Task: estimate the TASK result for a two-dimensional crystal of HfSeH2 [R-3m] (2 layers).
Answer: calculated bandgap 1.5 eV